Crystal; Symmetry; Case; Theory; Remark; Result
Pd (100)/Bi2Te3 monolayer contact; -; -; r2SCAN+rVV10 with HSE06 band edges; "the sheet didn't stay whole; this method failed a lab check: a barrier's change between two contacts, against spectra"; "electron barrier -0.557 eV; hole barrier 0.995 eV"
amorphous Zr50Nb29Ta21; -; -; r2SCAN; a learned potential made the glass; Young's modulus 63.412 GPa
tetragonal Al2 C1 S1; #115; magnesium substitutional on aluminum; HSE06; -; "transition level above valence band (+1/0) 0.30 eV; transition level below conduction band (+1/0) 0.88 eV"
CdZn3Se4; P-43m; Cd vacancy; HSE06; further charges may be stable; transition level above valence band (+2/0) 0.40 eV
triclinic zinc pyrosulfate (ZnS2O7); #2; T = 300 K; r2SCAN; -; "lattice thermal conductivity within one 100 nm grain (a) 2.0 W/(m K); lattice thermal conductivity within one 100 nm grain (b) 1.8 W/(m K); lattice thermal conductivity within one 100 nm grain (c) 1.4 W/(m K)"
monoclinic Ge1 Te6 Ti1; #12; electrons in the conduction band; r2SCAN with spin–orbit coupling; The undoped crystal's own electrons and holes change the coefficient by 10 μV/K or more up to 10¹⁹ per cm³ at 600 K and up to 10²⁰ at 900 K, and the second set's often at heavier doping and lower temperature too. Those values hang on the gap, and on giving electrons and holes the same relaxation time. r2SCAN usually makes a gap too narrow. HSE06 gives these bands a gap of 0.48 eV; Seebeck coefficient at 300 K (doping 1e+21 per cm³) -31 μV/K
orthorhombic Cr2 Fe1 Ni1; #35; -; r2SCAN; -; "field gradient Vzz (Fe) 4.05 ×10²¹ V/m²; field gradient's asymmetry (Fe) 0.89; field gradient Vzz (Ni) 1.60 ×10²¹ V/m²; field gradient's asymmetry (Ni) 0.42; quadrupole coupling size (Ni) 6.25 MHz; highest NQR line (Ni) 3.22 MHz"
CuRh2O4; Fd-3m; -; r2SCAN; -; "spin wave stiffness 722 meV Å²; exchange stiffness 3.7 pJ/m"